* Zn2SiGeAs4 (I-4): PET-OMAD-S+D3(BJ) (machine-learned potential) B0 74 GPa
* GaAl6N7 (R3m): PBEsol B0 200 GPa
* K2TaNbO6 (P4/mmm): PBEsol B0 197 GPa
* Ti2CSi (Imm2): PET-OMAD-S (machine-learned potential) B0 187 GPa
* zinc-blende Si0.5Ge0.5: optB86b-vdW B0 76 GPa
* NaCl-type strontium selenide: PBEsol B0 45 GPa [observed: bulk modulus 45 GPa]
* Ta2N (P-31m): PBEsol B0 304 GPa [observed: Ta2N (phase not stated): bulk modulus 360 GPa]
* Fe3CoNi2Sn6 (Cmmm): MACE-MPA-0 (machine-learned potential) B0 110 GPa
* Hg2AlIn3Se8 (C2): PET-OMAD-S (machine-learned potential) B0 30 GPa
* Hf2TiC3 (P-3m1): PET-MAD-S 1.6 (machine-learned potential) B0 222 GPa
* Ru3Cu4Al3 (Pm): PET-MAD-S 1.6 (machine-learned potential) B0 173 GPa
* Zn7CdS2Se2Te4 (Pm): Stillinger-Weber (force field) B0 78 GPa
* MnFe3 (C2/m): MEAM (force field) B0 159 GPa
* Ti2TaPd3Si3 (Amm2): SevenNet-0 (machine-learned potential) B0 162 GPa
* ordered Na0.75Li1.25Se (P-43m): PBE B0 29 GPa
* Nb3CN2 (P-6m2): PBE B0 296 GPa
* Co2PtPdNi8 (Pm): PET-OMat-S (machine-learned potential) B0 194 GPa
* ScInGa2Al4P8 (Pm): GFN1-xTB (tight binding) B0 69 GPa
* NaIn3 (Fm-3m): PET-OMat-S (machine-learned potential) B0 33 GPa
* NaYAgIn (P4mm): PET-OMat-S (machine-learned potential) B0 19 GPa
* Li2AgNbS4 (P-42m): PBE B0 14 GPa
* gallium(III) telluride (Cc): PBE B0 20 GPa
* Cd2HgSeTe2 (P3m1): PBEsol B0 44 GPa
* AlInP2 (P-4m2): SevenNet-0 (machine-learned potential) B0 71 GPa
* In6As5Sb (P3m1): PBEsol B0 52 GPa
* Al2B2Sb3P (Fmm2): MACE-MPA-0 (machine-learned potential) B0 77 GPa
* ordered Hf0.25Zr0.75N (Pm-3m): SevenNet-l3i5 (machine-learned potential) B0 248 GPa
* InAl3AsPSb2 (Cm): PBEsol B0 61 GPa
* CuCd2ScS4 (I-42m): PET-OMat-S+D3(BJ) (machine-learned potential) B0 68 GPa
* In5GaTe2Se4 (Cm): PET-OMat-S+D3(BJ) (machine-learned potential) B0 26 GPa
* ordered Sc0.25Al0.75N (Pm-3m): PBE B0 228 GPa
* In4Al2P3Sb3 (Cm): PET-MAD-S 1.6 (machine-learned potential) B0 55 GPa